At the HISS level, an H atom in an interstitial position near the boundary between monoclinic HfO2(001) and amorphous SiO2 (0.6 Å into the monoclinic HfO2 from interface 2, bonded to 1 O at charge +2, bonded to 1 Hf + 1 Si at charge -1) (remark: one site in one model; shallow levels aren't counted; its depth differs with its charge) shows a stable charge with the Fermi level at the VBM of monoclinic HfO2 of 2 e and a stable charge with the Fermi level at the CBM of monoclinic HfO2 of -1 e.